crystal, space group, case, functional, result
γ-tungsten trioxide, -, uniaxial strain ε = -1% along [010], PBEsol, "energy relative to the unstrained cell 0.507 meV/atom; uniaxial stress, positive in tension -0.772 GPa"
NaLiTaNbO6, R3, +1.5% equibiaxial strain in (0001), PBE, volume 12.0 Å³/atom
HfNb3O8, Immm, "(010)-plane biaxial strain: +3.6%, cell clamped out of plane", MACE-MPA-0 (machine-learned potential), "energy relative to the unstrained cell 48.46 meV/atom; mean in-plane stress, positive in tension 16.00 GPa"
ZrHfCN, Cm, -, rev-vdW-DF2, density of states within about 0.2 eV of the Fermi level 0.242 states/eV per atom